First-principles data

At the HSE06 level, Cu3Te2 (P-3m1) shows a lowest Γ-point phonon frequency excluding acoustic modes (imaginary reported as negative) of 72.69 cm-1.

At the MACE-MPA-0 (machine-learned potential) level, AgCaSrAs (F-43m) shows a formation energy from the elements of -0.69 eV atom⁻¹.